DFT results

SrCoIn5 (P4/mmm) / DFT-r2SCAN / bulk modulus B 56 GPa
BaAl2As2 (P63/mmc) / r2SCAN+rVV10 / bulk modulus B 59 GPa
CrF3 (R-3c) / r2SCAN+U / bulk modulus B 44 GPa [measured: bulk modulus = 29.2 GPa]
NbMoBe4 (P-3m1) / DFT-r2SCAN / bulk modulus B 180 GPa